Simulation summary

At the r2SCAN+rVV10 shifted to the HSE06 gap level, rhombohedral CsTlGa$_{2}$Br$_{8}$ in R$\bar{3}$, No. 148 shows a refractive index at 589 nm (across c) of 1.90 and a refractive index at 589 nm (along c) of 1.89.
According to r2SCAN shifted to the HSE06 gap, monoclinic GaPO$_{2}$S$_{2}$ in C2, No. 5 has a refractive index at 589 nm (along b) of 1.93, a refractive index at 589 nm (at 11° from c) of 1.96 and a refractive index at 589 nm (at 28° from a) of 2.07.
According to r2SCAN+rVV10 shifted to the HSE06 gap, H4B2O4 in P21/c has a refractive index at 589 nm (at 28° from c) of 1.48, a refractive index at 589 nm (along b) of 1.61 and a refractive index at 589 nm (at 51° from a) of 1.62.
According to r2SCAN shifted to the HSE06 gap, rhombohedral Ca$_{2}$CuO$_{2}$Cl in R$\bar{3}$m, No. 166 has a refractive index at 589 nm (across c) of 1.97 and a refractive index at 589 nm (along c) of 1.85.
At the r2SCAN shifted to the HSE06 gap level, orthorhombic AgMgPt$_{2}$O$_{6}$ in Cmmm, No. 65 shows a refractive index at 589 nm (along a) of 2.82, a refractive index at 589 nm (along b) of 2.92 and a refractive index at 589 nm (along c) of 2.72.
At the r2SCAN shifted to the HSE06 gap level, orthorhombic Ca$_{2}$SnO$_{4}$ in Imma, No. 74 shows a refractive index at 589 nm (along a) of 1.86, a refractive index at 589 nm (along b) of 1.81 and a refractive index at 589 nm (along c) of 1.85.
At the r2SCAN+rVV10 shifted to the HSE06 gap level, CsYS4 in P4/nbm shows a refractive index at 589 nm (across c) of 2.53 and a refractive index at 589 nm (along c) of 2.21.
At the r2SCAN+U shifted to the HSE06 gap level, rhombohedral Mn$_{3}$Cr(PO$_{4}$)$_{6}$ in R3, No. 146 shows a refractive index at 589 nm (across c) of 1.40 and a refractive index at 589 nm (along c) of 1.49.